Cd3GaN (Pm-3m) by PBEsol → lowest optical phonon frequency at Γ (imaginary shown as negative) -35.38 cm^-1
LuGa$_{2}$AlO$_{6}$ (Cm) by SevenNet-l3i5+D3(BJ) (machine-learned potential) (remark: doubtful: it relaxed to a cell whose proportions differ from the given one's by over 8%) → lowest optical phonon frequency at Γ (imaginary shown as negative) 91.91 cm^-1
epsilon-InSe, biaxial ε$_{∥}$ = +2%, (0001) plane by PBE+D3(BJ) → lowest optical phonon frequency at Γ (imaginary shown as negative) 21.14 cm^-1
LiSbF$_{2}$Br$_{2}$ (Pmn2$_{1}$) by PET-MAD-S 1.6+D3(BJ) (machine-learned potential) → lowest optical phonon frequency at Γ (imaginary shown as negative) -42.36 cm^-1